Calculated properties

[BLYP] Mo3C2 (space group No. 167): E_f = -0.12 eV atom⁻¹; vs measured: Mo3C2 (phase not stated): formation enthalpy = -64 kJ/mol
[MS2] AuAsSe (space group No. 8) (remark: doubtful: it includes the strain energy of another functional's geometry): E_f = 0.05 eV atom⁻¹
[HSE] BeZn3Te4 (space group No. 215): E_f = -0.57 eV atom⁻¹
[AM05] Mo3Ru (space group No. 10) (remark: doubtful: it includes the strain energy of another functional's geometry): E_f = 0.13 eV atom⁻¹
[r²SCAN] GaAl2B2N5 (space group R3m): E_f = -1.00 eV atom⁻¹
[WC] MgCdZn4Te6 (space group No. 156) (remark: doubtful: it includes the strain energy of another functional's geometry): E_f = -0.46 eV atom⁻¹
[TM] ZrTi3N2 (space group No. 38): E_f = -1.35 eV atom⁻¹
[PBEsol+D3(BJ)] MgCdZn2Te2S2 (space group No. 8) (remark: doubtful: it includes the strain energy of another functional's geometry): E_f = -0.63 eV atom⁻¹
[BLYP] MoAgNi2 (space group No. 25) (remark: doubtful: it includes the strain energy of another functional's geometry): E_f = 0.30 eV atom⁻¹
[r2SCAN+rVV10] ZnSnTe2 (space group No. 166): E_f = -0.25 eV atom⁻¹
[GGA-PBEsol] Ca2CdZnTe2Se2 (space group No. 25): E_f = -0.96 eV atom⁻¹
[PET-OMAD-S (machine-learned potential)] Al6PAs4Sb (space group No. 25): E_f = -0.38 eV atom⁻¹
[PET-OMAD-S (machine-learned potential)] Mg5STe4 (space group No. 44): E_f = -0.93 eV atom⁻¹
[LDA] NaIF2 (space group P63/mmc): E_f = -1.97 eV atom⁻¹
[GGA-PBEsol] Sb2Te2Se (space group No. 11): E_f = -0.10 eV atom⁻¹
[vdW-DF-cx] Cs3AgO2 (space group Ibam): E_f = -1.13 eV atom⁻¹
[revTPSS] Na2GeBr3Cl (space group No. 38): E_f = -1.29 eV atom⁻¹
[r²SCAN] Ti2GaN (space group No. 160): E_f = -1.30 eV atom⁻¹
[HSE] Ti3CuAl2 (space group No. 6) (remark: doubtful: it includes the strain energy of another functional's geometry): E_f = -0.21 eV atom⁻¹
[PET-MAD-S 1.6 (machine-learned potential)] FrSr2F5 (space group No. 139): E_f = -3.74 eV atom⁻¹
[HSE] ZrTaNbSi6 (space group P2) (remark: doubtful: it includes the strain energy of another functional's geometry): E_f = -0.58 eV atom⁻¹
[GGA-PBEsol] Li3Ag3In2Al4Se12 (space group No. 82): E_f = -0.75 eV atom⁻¹
[LDA] PbGeSi6 (space group No. 8): E_f = 0.14 eV atom⁻¹
[MS2] TiRuNiAl (space group No. 216): E_f = -0.69 eV atom⁻¹